DFT results

Formula & Symmetry & System & Theory & Remark & Result & measured \\
\hline
A15 V3Pb & Pm-3n & - & r2SCAN meta-GGA & - & formation energy from the elements 0.18 eV per atom & - \\
MnFe & P4/mmm & -3% biaxial strain in the (100) plane & GGA-PBE & doubtful & calculated bandgap 0.00 eV & - \\
antiperovskite CdCNi₃ & - & - & MACE-MPA-0 (machine-learned potential) & - & average volume per atom 11.5 Å3/atom & - \\
Ge₂ZrNbO₆ & No. 38 & - & MACE-MPA-0 (machine-learned potential) & - & average volume per atom 14.5 Å3/atom & - \\
Zr₃Si₃N₈ & No. 166 & - & LAK & - & near-Fermi-level density of states (DOS, window half-width ≈ 0.4 eV) 0.037 states/eV per atom & - \\
Ga₃InTe₄ & No. 156 & -0.8% biaxial strain in the (0001) plane & PBE+D3(BJ) & - & calculated bandgap 0.28 eV & - \\
Cr₃O₄ (trichromium tetroxide) & No. 227 & at 8 GPa & GGA-PBE & - & near-Fermi-level density of states (DOS, window half-width ≈ 0.4 eV) 0.351 states/eV per atom; spin polarization ratio near the Fermi energy -94.45 %; highest spin moment of any atom 2.882 Bohr magnetons & - \\
rutile tin(IV) oxide & No. 136 & - & GGA-PBE & - & bulk modulus K 171 GPa & bulk modulus = 203 GPa (polycrystal, 293 K, adiabatic) \\
Al₂NiLa & No. 65 & -0.75% biaxial strain in the (001) plane & GGA-PBEsol & doubtful: the k-mesh, or the interpolation on it, may be too coarse & near-Fermi-level density of states (DOS, window half-width ≈ 0.2 eV) 0.789 states/eV per atom & - \\
Fe2CoNi & P2/m & - & GGA-PBEsol & - & cell length a 4.304 Å; cell parameter along the b axis 2.463 Å; lattice constant c 4.318 Å; mass density 8.845 g/cc; average distance from each atom to its closest neighbor 2.463 Å; β (conventional cell) 109.9 deg & - \\
GaMo & No. 63 & - & optB88-vdW & - & near-Fermi-level density of states (DOS, window half-width ≈ 0.2 eV) 0.806 states/eV per atom; Fermi-surface average of vF 3.731 10⁵ m/s & - \\
Nb₃Ta₂P₅ & No. 12 & - & DFT-LDA & - & near-Fermi-level density of states (DOS, window half-width ≈ 0.2 eV) 0.639 states/eV per atom & - \\